First-principles data

Calculations on CoTiNb2O8 in C2 with r²SCAN+U, with HSE06's ε∞ yield a static dielectric constant of 94.8.